melt-quenched amorphous Te$_{0.5}$Si$_{0.25}$Se$_{0.25}$ was studied in r2SCAN+rVV10 (remark: a learned potential made the glass), where its density equals 4.36 g/cm³.
melt-quenched amorphous In$_{0.77}$Sn$_{0.23}$O$_{1.615}$ was studied in r2SCAN+rVV10 (remark: a learned potential made the glass), where its density equals 6.80 g/cm³.